Computed values

compound & symmetry & system & theory & remark & calculated band gap [eV] & lab value \\
\hline
tetragonal Nb$_4$TiTaSi$_4$ & P4/m & +0.5% (001) biaxial strain & LDA (VWN) & - & 0.00 & - \\
orthorhombic ordered Mg$_{0.5}$Zn$_{0.5}$S & Pna2$_1$ & - & DFT-HSE06 & - & 4.04 & - \\
LiSrRhF6 & P312 & - & DFT-PBEsol & - & 2.09 & - \\
rhombohedral ordered Ga$_{0.4}$Al$_{0.6}$Sb & R3m & - & r²SCAN0 & - & 2.00 & - \\
orthorhombic AlScSrTeSe$_3$ & Aem2 & - & DFT-PBEsol & - & 1.84 & - \\
β-AuSe & C2/m & - & DFT (LDA) & - & 0.00 & band gap = 0.6 eV (α, bulk) \\
orthorhombic Al$_3$Ni$_6$Ti$_2$Ta & Immm & - & DFT-HSE06 & - & 0.00 & - \\
CrCu5 & P4/mmm & - & DFT (LDA) & not the ground state; doubtful & 0.00 & - \\
tetragonal Li$_2$K$_2$SeTe & P4mm & +2.4% axial strain in the [110] direction & HISS & - & 3.59 & - \\
rhombohedral SnH & R$\bar{3}$m & - & CAM-B3LYP & doubtful & 2.63 & - \\
H8PNF2 & F-43m & - & GW (G0W0@PBEsol) & - & 8.55 & - \\
rhombohedral ordered Sn$_{0.4}$Ge$_{0.2}$Si$_{0.4}$ & R$\bar{3}$m & +1.6% equibiaxial strain in (0001), other strain components zero & DFT-r2SCAN & - & 0.00 & - \\